DFT results

[LDA] Ta5Nb2 [I4/mmm]: density of states within about 0.2 eV of the Fermi energy = 1.396 states/eV per atom
[r2SCAN] SC16 AlAs, in the GaAs lattice: average nearest-neighbor distance ⟨dNN⟩ = 2.408 Å, mean distance between the aluminum site and the 4 closest atoms = 2.487 Å
[HSE06] GeIn4STe6 [P-3m1], -1% biaxial strain in the (0001) plane: theoretical energy band gap = 0.00 eV
[PBEsol] Hf5W2 [R-3m]: theoretical energy band gap = 0.00 eV
[r2SCAN] Au2AsPO8 [P-4, tetragonal]: hole effective mass (harmonic mean over directions) = 2.765 m0
[PBEsol] Ti2Ta3V3 [Immm, orthorhombic]: volume = 15.6 Å³ per atom
[mBEEF] RbKCdO2 [I4mm], -3% biaxial strain in the (001) plane: volume = 23.0 Å³ per atom
[r2SCAN] SnPtS4 [Pma2, orthorhombic]: hole effective mass (harmonic mean over directions) = 0.909 m0, energy relative to the Imma ordering = -13.74 meV atom⁻¹
[PBEsol] Ba2TiGeO6 [P4/mmm, tetragonal]: volume = 12.2 Å³ per atom
[rigid-ion Morse (force field)] MgZn4O5 [Immm, orthorhombic]: bulk modulus B0 = 186 GPa
[r2SCAN] Nb2WTa5 [Imm2, orthorhombic]: volume = 17.7 Å³ per atom
[PBEsol] CoAg2Al2 [R3m], spins alternating (0001) planes: a-axis lattice constant = 2.811 Å, c-axis length = 32.30 Å, volumetric mass density = 7.404 g/cc, average nearest-neighbor distance ⟨dNN⟩ = 2.616 Å
[MACE-MPA-0 (machine-learned potential)] Mg2Be3Se4Te [Imm2, orthorhombic]: enthalpy of formation = -0.83 eV/atom
[r²SCAN+D3(BJ)] TiTaSTe3 [P3m1, trigonal]: density of states within about 0.2 eV of the Fermi energy = 0.612 states/eV per atom
[TM] CaNi2As2 [P4/nmm, tetragonal] (remark: doubtful: the k-mesh, or the interpolation on it, may be too coarse): density of states within about 0.2 eV of the Fermi energy = 0.619 states/eV per atom
[rSCAN] SnS [P2_1/m, monoclinic], ε_biax = +2% in the (001) plane (remark: doubtful): electron band mass = 0.20 m0; vs observed: unstrained SnS (orthorhombic, Pnma): electron mass = 0.45 m_e (density-of-states)